Task: estimate the ωB97M-V/SMD//B3LYP-D4 with no outer waters result for [Ta(C$_{6}$H$_{5}$O$_{3}$)(OH)$_{4}$] in water (distorted octahedral, singlet, ligand bound by 1 carbonyl O and 1 phenolic O; ligand, in any protonation state: maltolate).
Answer: Wiberg bond order from Ta to the ligand's phenolic O 0.58, Wiberg bond order from Ta to the ligand's carbonyl O 0.38, lowest Wiberg bond order from Ta to hydroxide 0.81 and highest Wiberg bond order from Ta to hydroxide 0.94